r2SCAN+rVV10 run on a-SiO2 with an OH site density of 4.1 sites/nm², reaction O-H* + MoO2Cl2 → O-MoO2Cl* + HCl at a full inhibitor layer of ethanol (bound by EtOH + OH* → C2H5O* + H2O; 3.4 per nm²), 1.45 nm² supercell (remark: one patch of a glass that a learned potential made; the slab has a lower form) finished: partial charge of the reacting O atom at the transition state from Bader analysis = -1.43 e, partial charge of the reacting H atom at the transition state from Bader analysis = 0.50 e, partial charge of the reacting Mo atom at the transition state from Bader analysis = 2.58 e, partial charge of the reacting Cl atom at the transition state from Bader analysis = -0.49 e